First-principles data

* near-interface V_O, a-Al₂O₃ on bixbyite In₂O₃(001), 0.1 Å into the bixbyite In2O3 from interface 2, at a site bonded to 1 Al + 2 In: HISS (remark: one site in one model; one charge is only metastable; the same calculation in HSE06 missed its lab check) +2/+1 thermodynamic transition level with respect to the VBM of bixbyite In₂O₃ 3.65 eV